{"compound": "amorphous Ga-Zn-O with Ga:Zn = 2:1", "system": "Zn atom (bonded to 4 O; 3.35 Å from the defect) at an O vacancy (charge +2; the missing O was bonded to 2 Ga and 1 Zn; nearest metals Ga at 2.1 Å, Zn at 2.1 Å, Ga at 2.5 Å, Zn at 2.8 Å and Ga at 3.1 Å)", "method": "HSE06 on r²SCAN geometries", "remark": "such values missed their lab check; a learned potential made the glass; includes a lasting rearrangement of the glass", "electric quadrupole interaction constant C_Q(⁶⁷Zn) [MHz]": -21.6}
{"compound": "amorphous Ga-Zn-O with Ga:Zn = 1:5", "system": "Zn atom (bonded to 3 O; to 4 O without the defect; 1.94 Å from the defect) at an O vacancy (charge 0; the missing O was bonded to 5 Zn; nearest metals Zn at 1.9 Å, Zn at 2.0 Å, Zn at 2.1 Å, Zn at 2.4 Å and Zn at 2.6 Å)", "method": "HSE06 on r²SCAN geometries", "remark": "such values missed their lab check; a learned potential made the glass; the sign means little, as η is near 1", "electric quadrupole interaction constant C_Q(⁶⁷Zn) [MHz]": -20.9}